{"formula": "C2Mg2ScSn2Ti3", "sg": "Fmmm", "xc": "r²SCAN", "mean Ti–neighbor distance (2 nearest neighbors) [angstrom]": 2.134}
{"formula": "C2Mg2Sc3Sn2Ti", "sg": "Fmmm", "xc": "r²SCAN", "mean Ti–neighbor distance (2 nearest neighbors) [angstrom]": 2.122}